Simulation summary

Task: estimate the OFR2 result for CdAu₂GeTe₄ (I4̄2m).
Answer: density of electronic states g(E) within roughly 0.2 eV on either side of the Fermi level 0.102 states/eV per atom

Q: What does HSE06 hybrid DFT give for PdIn (P6/mmm)?
A: The density of electronic states g(E) within roughly 0.2 eV on either side of the Fermi level is 0.377 states/eV per atom.

Task: estimate the DFT (PBEsol) result for InGa2Se2 (Cm) (on the lattice of InGa2Te2).
Answer: density of electronic states g(E) within roughly 0.2 eV on either side of the Fermi level 0.308 states/eV per atom

Task: estimate the AM05 result for VW₃ (Cmcm) (on the lattice of Nb3V).
Answer: density of electronic states g(E) within roughly 0.2 eV on either side of the Fermi level 0.429 states/eV per atom

Q: What does optB86b-vdW give for Cr₂W (Fd3̄m)?
A: The density of electronic states g(E) within roughly 0.2 eV on either side of the Fermi level is 1.495 states/eV per atom.

Task: estimate the HSE06 hybrid DFT result for HgZr₂N (Cmcm) (on the lattice of Zr2ZnN).
Answer: density of electronic states g(E) within roughly 0.2 eV on either side of the Fermi level 0.334 states/eV per atom

Task: estimate the DFT-LDA result for Hf2RuN (Immm).
Answer: density of electronic states g(E) within roughly 0.2 eV on either side of the Fermi level 0.810 states/eV per atom and mean carrier speed at the Fermi energy 2.881 10⁵ m/s

Task: estimate the HSE06 hybrid DFT result for Co2Si3 (P-3m1).
Answer: density of electronic states g(E) within roughly 0.2 eV on either side of the Fermi level 0.217 states/eV per atom